| Compound | Space group | System | Functional | Remark | Result |
|---|---|---|---|---|---|
| the reaction CHNH2* → CHNH* + H* on Pt(111) | - | - | RPBE//rev-vdW-DF2 | not checked against measurements | energy of reaction with all species adsorbed separately 0.15 eV |
| gaseous AsH2 | - | - | ωB97M-V//PBE0-D3(BJ) | - | ground-state spin multiplicity 2 |
| hydrogen interstitial defect in a-Ga-Zn-O, Ga/Zn = 5/1 | - | E_F at the CBM, referenced to ½H₂ | HSE06 | a learned potential made the glass; the activation energy is too high, to judge by measurements | sample-to-sample σ of the lowest-site formation energy plus long-range migration barrier, q = +1 0.14 eV |
| aqueous cleavage of the Si-O bond of SiF3-OPO(OH)2 (a cluster model of phosphosilicate glass) by F⁻ | - | 3 additional explicit water molecules, 1 M etchant, associative mechanism | PBE0-D3(BJ)/SMD//B3LYP-D4 | this method missed its lab check | ΔG of the reactant complex vs. separated reactants (25 °C) -33.5 kJ mol⁻¹; Gibbs free energy of the first intermediate (adduct) relative to the separated reactants at 25 °C -51.5 kJ mol⁻¹; TS2 free energy referenced to the free reactants (H-transfer step, T = 25 °C) -39.7 kJ mol⁻¹; Gibbs energy ΔG of the 2nd intermediate (addition complex) relative to the infinitely separated reactants at 25 °C -58.7 kJ mol⁻¹; relative Gibbs energy of TS3 at 25 °C (Si-F bond formation and H transfer, separated reactants = 0) -39.2 kJ mol⁻¹; Int3 adduct free energy vs. free reactants (25 °C) -66.5 kJ mol⁻¹ |
| gaseous TaBr4⁺ | - | singlet, cation of: tantalum tetrabromide | ωB97X-D3(BJ) | - | ZPVE 0.106 eV; lowest harmonic vibrational wavenumber 79 1/cm; maximum harmonic vibrational wavenumber 339 1/cm |
| rocksalt-structured Al₀.₆₇Sc₀.₃₃N with 2.08% of its cation sites taken by Mg and 2.08% by Ti | - | zero pressure, one Al₃₀Sc₁₆TiMgN₄₈ SQS | r2SCAN+rVV10 | not checked against measurements | lattice constant a 4.222 Å |
| polar orthorhombic (Pca21) Hf0.5Zr0.5O2 with Sb on 6.25% of the cation sites and compensating vacancies on 1.56% of the O sites | - | stress-free, one quasi-random Hf15Zr15Sb2O63 cell | HSE06 | - | average low-frequency dielectric constant at constant strain 24.0; κ along the long axis a (static, fixed strain) 21.7; static dielectric constant along b at fixed strain 25.2; static k value along the polar c axis at fixed strain 25.0 |
| aqueous cleavage of the Ge-H bond of GeH(GeH3)2-H (a cluster model of germanium) by OH⁻ with N(CH3)4⁺ | - | direct mechanism with no adduct intermediate, 3 additional explicit waters, preformed etchant complex at 1 mol/L | PBE0-D3(BJ)/SMD//B3LYP-D4 | this method missed its lab check; in ωB97M-V/SMD it lies below a neighboring minimum, so is no barrier from that side | TS2 free energy referenced to the free reactants (H-transfer step, T = 25 °C) 102.3 kJ mol⁻¹ |
| electron-capture-induced dissociation of vapor-phase Ti(OH) into OH and Ti⁻ | - | - | ωB97M-V//ωB97X-D3(BJ) | not checked against measurements; a ground state's spin is unsure | thermochemical threshold E_th(0 K) 4.31 eV |
| amorphous SiO₂ with 4.1 OH/nm² | - | reaction O-H* + MoCl5 → O-MoCl4* + HCl at a full inhibitor layer of 1,2,4-triazole (bound by triazole + OH* → C2H2N3* + H2O; 3.4 per nm²), surface cell area 1.45 nm² | rev-vdW-DF2//r2SCAN+rVV10 | not checked against measurements; one patch of a glass that a learned potential made; the slab has a lower form | ΔE_TS (vs. separated reactants) 2.12 eV; activation barrier relative to the adsorbed state 3.47 eV; E_TS(inhibited) − E_TS(uninhibited), each at its best site 2.43 eV; reaction energy to the adsorbed products, relative to the separated reactants 0.48 eV; energy of the separated products relative to the separated reactants 0.90 eV |
| *MoO₂Br₂ → *MoO₂Br + *Br on Mo(110) predosed with bromine to 5.3 atoms nm⁻² | - | supercell area of 1.12 nm² | harmonic transition-state theory on optB88-vdW//rev-vdW-DF2 | the same calculation in rev-vdW-DF2 missed its lab check on clean surfaces' barriers; the barrier may be too high, as the path starts above the reactants' lowest state; the layer rearranges into a higher form than its reference, and a lower one may exist; may be too fast, as any rise to the separated fragments isn't counted | log₁₀ of the reaction probability per gas-surface collision at 300 °C, without blocking by the layer 0.0 |
| initially clean Al(100) after adsorption of 25.1 F atoms per nm² | - | 1.27 nm² supercell | r2SCAN+rVV10 | a rebuilt layer, which a real surface needn't reach | mean q_Bader(Al) before modification, lifted surface Al bonded to 6 added F atoms 0.00 e; average Bader charge after modification on lifted surface Al bonded to 6 added F 2.65 e; mean length before the modification step of the back bonds to aluminum that remain intact, at a lifted surface aluminum atom bonded to 6 of the added fluorine atoms 2.820 Å; ⟨d_Al–Al⟩ of intact back bonds on the modified surface (lifted surface Al bearing 6 added F) 2.820 Å |
| gas-phase reaction Ge(OtBu)2 → Ge(OtBu) + OtBu | - | - | a collision-limit estimate on ωB97M-V//PBE0-D3(BJ) | not checked against measurements | upper-bound log10 k(p→∞) at 200 °C, with k in s⁻¹ -22.4; upper-bound log10 k(p→∞) at 300 °C, with k in s⁻¹ -15.0; upper-bound log10 k(p→∞) at 400 °C, with k in s⁻¹ -9.8 |
| bare Co(0001) | - | etch step HF(g) → F (on 3 Co) + H (on 3 Co) (HF breaking its H-F bond), 0.84 nm² cell | RPBE//r2SCAN+rVV10 | not checked against measurements | adsorption energy of the reactant in the initial state, negative when bound 0.09 eV; reaction energy relative to the separated reactants -0.41 eV |
| nickel(II) telluride | R3̄m, no. 166 | r2SCAN-relaxed structure | r2SCAN + Boltzmann transport with a constant mean free path | not checked against measurements; without dispersion, so weakly bound layers or chains may lie too far apart | orbital MR (B ⊥ I, Bλ = 100 T nm, three-axis average) 0.57 %; orbital MR (B ⊥ I, Bλ = 1000 T nm, three-axis average) 20 %; orbital contribution to the longitudinal magnetoresistance at Bλ = 100 T nm, averaged over x, y and z 0.23 %; orbital contribution to the longitudinal magnetoresistance at Bλ = 1000 T nm, averaged over x, y and z 8.2 % |
| CN adlayer on the Al-terminated θ-CuAl₂(001) surface | - | supercell area of 1.46 nm² | rev-vdW-DF2 | not checked against measurements; the surface itself rearranges; may be far too high, as forms that rebuild the surface were set aside | adsorbate formation energy, averaged over all adsorbates at 9.6/nm², with respect to CH₄(g), NH₃(g) and H₂(g) 2.46 eV |
| gas-phase protolysis Ir(MeCp)(chd) + N2H4 → Ir(NH2NH)(chd) + MeCpH | - | MeCpH: 1-methylcyclopentadiene, chd: 1,3-cyclohexadiene | PBE0-D3(BJ)//ωB97X-D3(BJ) | the same calculation in ωB97M-V missed its lab check on activation energies; the saddle lies below the separated products | enthalpy of activation at 298 K (singlet pathway, from separated reactants) 131.9 kJ mol⁻¹ |
| amorphous multicomponent oxide with In, Ga and Zn cations in a mole ratio of 2:3:1 | - | O atom (neighbours Ga at 1.86 Å (which has 4 O), Ga at 1.91 Å (3 O), In at 2.13 Å (5 O); 2.87 Å from the defect) at an O vacancy (charge +1; the missing O was bonded to 2 Ga and 1 Zn; nearest metals Ga at 1.8 Å, Zn at 2.0 Å, In at 2.5 Å, Ga at 3.0 Å and Zn at 3.2 Å) | LAK on r2SCAN geometries | not checked against measurements; a learned potential made the glass; it may ionize in a larger cell; this form is never the stable one in HSE06 | isotropic ¹⁷O hyperfine constant a_iso -100 MHz; smallest-magnitude ¹⁷O A-tensor principal component -91.0 MHz; intermediate-magnitude principal value of the ¹⁷O hyperfine tensor -91.0 MHz; principal value of A(¹⁷O) with the largest magnitude -118 MHz |
| Fe_6/m-HfO₂(1̄11) (clean surface) | - | best structure from the search, no reaction with the substrate | HSE06+D3(BJ)//r2SCAN+rVV10 | the same calculation in r2SCAN+rVV10 missed its lab check; the program warned about an electronic state | E_bind per atom, free-atom reference (positive = stable) 2.40 eV; reaction energy for dissociation into adsorbed fragments of 4 and 2 atoms 1.72 eV |
| Si(001)-(2×1):H surface (termination intact outside the sites involved) | - | band of the antisymmetric stretch of H bonded to B and Si (mixed with the symmetric stretch of H bonded to B and Si; one mode per cell) at the reacting site after the step B2H6(g) → BH3* + BH3(g) (at the two atoms of one dimer (bare Si and bare Ge)), 2.4 nm² surface cell | r2SCAN+rVV10 | the product may have lower forms | contribution of the assigned motion to the band 58 % |
| the reaction CH3CCHC* → CH3C* + CHC* on Ni/Si-terminated NiSi(111) | - | - | r2SCAN+rVV10//rev-vdW-DF2 | not checked against measurements | energy of reaction with all species adsorbed separately 0.76 eV |
| gaseous trifluoromethane (CHF3) | - | C atom (bonded to H and 3 F), in the isolated-molecule limit | PBEsol ΔSCF on r2SCAN+rVV10 geometries | - | C 1s binding energy (referenced to the vacuum level, calibrated to one measured line) 298.85 eV; C 1s chemical shift referenced to the carbon atom bonded to 4 H in the free CH₄ molecule 8.01 eV |
| decomposition Al(CH₃)ClI* → Al(CH₃)I* + Cl* over Al-terminated γ-TiAl(110) | - | - | rev-vdW-DF2 | this method missed its lab check | E_a from the adsorbed reactant 0.20 eV; E_TS − E(gas-phase reactant) -1.62 eV |
| Rb2SbBr6 | Fm-3m | r2SCAN structure | PBEsol | without dispersion, so weakly bound layers or chains may lie too far apart | G/A (ballistic) across (001) 0.102 ×10¹⁵ S/m²; G/A (ballistic) across (110) 0.117 ×10¹⁵ S/m²; G/A (ballistic) across (111) 0.122 ×10¹⁵ S/m² |